## GdO6SbTi (P312), temperature: 300, mass of: Sb, mass: 180.9
Boltzmann equation in r2SCAN, with Sb's mass set to 180.9 results
remark: without scattering by spins
b-axis lattice thermal conductivity at 300 K (BTE, r2SCAN) with the atomic mass of one element changed: 7.17 W m-1 K-1
κ_L along c at 300 K (r2SCAN BTE, mass of one atomic species changed): 6.03 W m-1 K-1

## TiMoN2 (P63/mmc), temperature: 300, mass of: N, mass: 3.0
Boltzmann equation in r2SCAN, with N's mass set to 3 results
remark: without scattering by electrons; metallic, and in good metals electrons carry most of the heat; the lattice part leaves out scattering by electrons, so may be too high
b-axis lattice thermal conductivity at 300 K (BTE, r2SCAN) with the atomic mass of one element changed: 90.76 W m-1 K-1
κ_L along c at 300 K (r2SCAN BTE, mass of one atomic species changed): 59.98 W m-1 K-1

## AlSSm2 (Cmcm), temperature: 300, mass of: Al, mass: 80.0
Boltzmann equation in r2SCAN, with Al's mass set to 80 results
remark: without scattering by electrons; metallic, and in good metals electrons carry most of the heat; the lattice part leaves out scattering by electrons, so may be too high
b-axis lattice thermal conductivity at 300 K (BTE, r2SCAN) with the atomic mass of one element changed: 3.47 W m-1 K-1
κ_L along c at 300 K (r2SCAN BTE, mass of one atomic species changed): 7.09 W m-1 K-1

## La3GdO (Pm-3m), temperature: 300, mass of: O, mass: 64.0
Boltzmann equation in r2SCAN, with O's mass set to 64 results
remark: without scattering by electrons or spins; metallic, and in good metals electrons carry most of the heat; the lattice part leaves out scattering by electrons, so may be too high
b-axis lattice thermal conductivity at 300 K (BTE, r2SCAN) with the atomic mass of one element changed: 4.90 W m-1 K-1
κ_L along c at 300 K (r2SCAN BTE, mass of one atomic species changed): 4.90 W m-1 K-1

## GaSbSn2 (I-42d), temperature: 300, mass of: Ga, mass: 114.8
Boltzmann equation in r2SCAN+rVV10, with Ga's mass set to 114.8 results
remark: without scattering by electrons; metallic, and in good metals electrons carry most of the heat; the lattice part leaves out scattering by electrons, so may be too high
b-axis lattice thermal conductivity at 300 K (BTE, r2SCAN) with the atomic mass of one element changed: 12.36 W m-1 K-1
κ_L along c at 300 K (r2SCAN BTE, mass of one atomic species changed): 11.47 W m-1 K-1

## I8LiMn3 (R-3m), temperature: 300, mass of: Li, mass: 108.0
Boltzmann equation in r2SCAN+rVV10, with Li's mass set to 108 results
remark: without scattering by electrons or spins; metallic, and in good metals electrons carry most of the heat; the lattice part leaves out scattering by electrons, so may be too high
b-axis lattice thermal conductivity at 300 K (BTE, r2SCAN) with the atomic mass of one element changed: 1.08 W m-1 K-1
κ_L along c at 300 K (r2SCAN BTE, mass of one atomic species changed): 0.37 W m-1 K-1

## Gd3GaO6 (Cmc21), temperature: 300, mass of: Ga, mass: 27.0
Boltzmann equation in r2SCAN, with Ga's mass set to 27 results
remark: without scattering by spins
b-axis lattice thermal conductivity at 300 K (BTE, r2SCAN) with the atomic mass of one element changed: 4.15 W m-1 K-1
κ_L along c at 300 K (r2SCAN BTE, mass of one atomic species changed): 6.23 W m-1 K-1

## stannite Cu2GeHgTe4, temperature: 300, grain: 20, mass of: Hg, mass: 9.0
Boltzmann equation in r2SCAN+rVV10, with Hg's mass set to 9 results
remark: without scattering by electrons
b-axis lattice thermal conductivity at 300 K (BTE, r2SCAN) with the atomic mass of one element changed: 6.19 W m-1 K-1
κ_L along c at 300 K (r2SCAN BTE, mass of one atomic species changed): 4.76 W m-1 K-1
orientationally averaged lattice thermal conductivity κ_lat with boundary scattering in 20 nm grains and the mass of one element changed (r²SCAN-BTE, T = 300 K): 1.66 W m-1 K-1

## SrMn2P2 (I4/mmm), temperature: 300, mass of: Sr, mass: 137.3
Boltzmann equation in r2SCAN, with Sr's mass set to 137.3 results
remark: without scattering by spins
b-axis lattice thermal conductivity at 300 K (BTE, r2SCAN) with the atomic mass of one element changed: 5.48 W m-1 K-1
κ_L along c at 300 K (r2SCAN BTE, mass of one atomic species changed): 2.55 W m-1 K-1

## CdCu2SSe3Sn (Cm), temperature: 300, mass of: S, mass: 79.0
Boltzmann equation in r2SCAN, with S's mass set to 79 results
remark: without scattering by electrons
b-axis lattice thermal conductivity at 300 K (BTE, r2SCAN) with the atomic mass of one element changed: 4.62 W m-1 K-1
κ_L along c at 300 K (r2SCAN BTE, mass of one atomic species changed): 4.58 W m-1 K-1

## O12SrW4 (Im-3m), temperature: 300, grain: 20, mass of: Sr, mass: 1.0
Boltzmann equation in r2SCAN, with Sr's mass set to 1 results
remark: without scattering by electrons; metallic, and in good metals electrons carry most of the heat; the lattice part leaves out scattering by electrons, so may be too high
b-axis lattice thermal conductivity at 300 K (BTE, r2SCAN) with the atomic mass of one element changed: 28.91 W m-1 K-1
κ_L along c at 300 K (r2SCAN BTE, mass of one atomic species changed): 28.91 W m-1 K-1
orientationally averaged lattice thermal conductivity κ_lat with boundary scattering in 20 nm grains and the mass of one element changed (r²SCAN-BTE, T = 300 K): 10.97 W m-1 K-1